When a polar o-phase (Pca21) ZrO2 (111) film with 5 layers of metal ions and vacuum on both sides (polar axis c, with 1 × (O²⁻ added on the positive face and O²⁻ taken off on the negative face) per 46 Å² cell) is calculated with one-shot HSE06 on r2SCAN+rVV10 orbitals and geometries (remark: not checked against measurements; includes the effect of the field from its faces' net charge), the excess energy per surface area (mean of both faces, relative to the crystal) is 1.290 J/m², the energy relative to the bulk monoclinic (P21/c) phase is 430.7 meV per cation and the energy change from the bare film (per pair of charges put on the faces, negative if favorable) is 0.253 eV.
We ran r2SCAN+rVV10 on a freestanding polar orthorhombic (Pmn2_1) HfO2 (011) slab with 8 cation layers (hkl for a 3.4 × 5.1 × 3.8 Å cell, adsorbate-free, P+ and P− faces assigned as cut) (remark: not checked against measurements; the film left that phase as it relaxed, and what it became depends on the search; the phase may yet survive in DFT; a lower form may have been missed) and found that its excess energy per surface area (mean of both faces, relative to the crystal) is 1.022 J/m², its energy relative to the bulk monoclinic (P21/c) phase is 283.1 meV per cation and its vacuum level at the polarization's positive face minus that at its negative face is 0.00 eV.
When a polar o-phase (Pca21) Hf0.5Zr0.5O2 (001) film with 6 layers of metal ions and vacuum on both sides (polar axis c, Hf and Zr in alternate planes, with 2 × (OH⁻ added on the positive face and H⁺ added on the negative face) per 26 Å² cell, faces named by its polarization as cut) is calculated with one-shot HSE06 on r2SCAN+rVV10 orbitals and geometries (remark: not checked against measurements; the film left that phase as it relaxed, and what it became depends on the search), the excess energy per surface area (mean of both faces, relative to the crystal and free H2O at 0 K) is 0.216 J/m² and the energy relative to the bulk monoclinic (P21/c) phase and free H2O at 0 K is 126.1 meV per cation.